The (010) surface of NiGeP3 (space group Cc) (15.8 Å film) was studied in HISS (remark: doubtful: it includes the strain energy of another functional's geometry), where its E_surf equals 0.67 J m-2. In3Te (space group Pnma) was studied in OFR2, where its calculated band-gap energy equals 0.00 eV. CuGeAsSe (space group R3m) was studied in LDA (remark: doubtful: it includes the strain energy of another functional's geometry), where its ΔEf equals -0.13 eV atom⁻¹. Within r²SCAN+SOC, the Pt(Ta)^× defect (8-fold site) in Ta8Pt (space group I4/mmm) (simulation box of 27 atoms) is found to have a mean density of states in a window of roughly ±0.4 eV centred on EF of 0.815 states/eV per atom. The Te(As) defect (site 1 of 2) in Y4As3Sb (space group Cmmm) (1 of 12 replaced) was studied in GGA-PBEsol, where its mean density of states in a window of roughly ±0.4 eV centred on EF equals 0.152 states/eV per atom. The V(Sn)^× defect in Sr3Ru4Sn4 (space group I-42m) (33-atom simulation cell, with respect to the elemental phases) was studied in r²SCAN+SOC (remark: doubtful: it includes the strain energy of another functional's geometry), where its E_f equals 3.02 eV. The Ta(Ti) defect in TiNbAlC (space group P-3m1) (1 of 8 replaced) was studied in GGA-PBEsol, where its mean density of states in a window of roughly ±0.4 eV centred on EF equals 0.333 states/eV per atom. The (100) surface of BaGa2Si2 (space group Cmcm) (8.5 Å film) was studied in r²SCAN, where its work function equals 3.31 eV.